| Crystal | Symmetry | Case | Theory | Remark | Spin density integrated over the atom's Voronoi cell [electrons] |
|---|---|---|---|---|---|
| diamond cubic Si | Fd-3m | Sn on Si's site next to interstitial H, charge 0, spin 1/2, about C3v symmetry, nucleus: Si with 1 H at 1.56 Å, 3 Si at 2.34 to 2.35 Å and 1 Sn at 2.83 Å, 2.83 Å from the atom with the most spin | r2SCAN on HSE06 geometries | this charge is never the stable one; sensitive to the k-mesh | 0.058 |
| monoclinic HfO2 | P21/c | C on O's site next to Si on Hf's site, charge +3, spin 1/2, on the O site with 3 Hf at a mean 2.08 Å, about C1 symmetry, nucleus: Hf with 6 O at 2.02 to 2.23 Å and 1 C at 2.71 Å, 2.71 Å from the atom with the most spin | r2SCAN on HSE06 geometries | - | 0.065 |